CeHfN₂ in R-3m, No. 166 by HSE06 hybrid DFT => ρ 10.40 g/cm3
LaZrBi in P4/nmm, (001) surface by GGA-PBE => E_surf 0.6 J/m2
Sb₂Te₅O₁₆F₈ in P-1, No. 2 by r2SCAN+rVV10 => E_f -1.5 eV per atom
HgTh(AsO4)2 in I-4 by HSE06 hybrid DFT => calculated E_gap 3.9 eV